Simulation summary

compound & system & functional & remark & result \\
\hline
LaAlO$_{3}$ glass & reaction Al-O + HF → Al-F + H-O of one molecule with one Al-O bond, attack on Al with 4 O ligands, at one bond of length 1.76 Å selected for a low TS, leaving O attached to 1 Al and 3 La at 84°, 123° and 131° relative to the bond & PBE0-D3(BJ) on r²SCAN+rVV10 geometries & a learned potential made the glass & theoretical E$_{g}$ (Γ point, unreacted cell without the molecule) 5.87 eV \\
amorphous SiBCN with 8% H (modelled as Si28B24N54C8H10) & reaction B-N + HBr → B-Br + H-N of one molecule with one B-N bond, at one 1.44 Å bond picked as typical, with the attacked B bonded to 2 N and 1 C, and the leaving N to 1 H and 2 B at angles of 104° and 114° to the bond & PBE0-D3(BJ) on r²SCAN+rVV10 geometries & the glass is a bond-switching model; this glass's gap and easiest reactions may be those of defects & theoretical E$_{g}$ (Γ point, unreacted cell without the molecule) 4.09 eV \\
SrTiO$_{3}$ glass & reaction Sr-O + H2 → Sr-H + H-O of one molecule with one Sr-O bond, at a representative 2.59 Å Sr–O bond, with the attacked Sr coordinated by 7 O, and the leaving O by 1 Ti and 3 Sr at 89°, 97° and 110° to that bond & PBE0-D3(BJ) on r²SCAN+rVV10 geometries & a learned potential made the glass; reducing the cations instead may be far more favourable; the attacked bond doesn't fully break & theoretical zone-centre energy gap of the cell at the reaction's saddle point 4.69 eV; theoretical cell bandgap at the Γ point after the reaction 4.78 eV \\